Simulation summary

Calculations on Zr substituting for Hf (site 2 of 4) in Hf4S3Se4Te [P3m1] (6.25% Zr) with DFT (LDA) (remark: doubtful: the k-mesh, or the interpolation on it, may be too coarse) yield an average DOS within approximately ±0.4 eV of the Fermi level of 0.157 states/eV per atom.
With vdW-DF-C09, we obtain for a 2D form of CaOCl [C2/m] (2 layers) a cleaving energy of 0.35 J/m².